Calculated properties

We ran LDA on PtRu7 (P4/mmm) and found that its formation enthalpy is 0.52 eV/atom.

We ran MACE-MPA-0 (machine-learned potential) on Ru2Ti2AsP (P-6) and found that its formation enthalpy is -0.87 eV/atom.

We ran LDA on NiFe4 (Fmmm) (remark: doubtful: it includes the strain energy of another functional's geometry) and found that its formation enthalpy is 0.03 eV/atom.

When SnCdO2 (P4/mmm) is calculated with RPBE, the formation enthalpy is -0.86 eV/atom.